compound; symmetry; system; theory; ionization potential (IP) [eV]
triclinic CsH3P2O6; P-1, no. 2; (011) facet, outermost layer 2 H, subsurface a half-occupied layer of O and O, from the bulk band edges; HSE06; 7.1